At the r2SCAN+rVV10 level, Ru11IrO48 [No. 5] shows a compression modulus of 17 GPa.